(110)-oriented tungsten with 4.7 × 10¹⁴ oxygen atoms/cm² added to its bare surface, recoil ejection of O from the surface, kick along the outward normal to the O atom, which has 3 O-W bonds to the surface and lies 0.01 Å below the highest atom, 0.85 nm² cell at 0 K
functional: PBEsol on r2SCAN geometries
remark: the same calculation in r2SCAN missed its lab check on differences between elements' cohesive energies
frozen-geometry removal energy E_rem of neutral O: 8.01 eV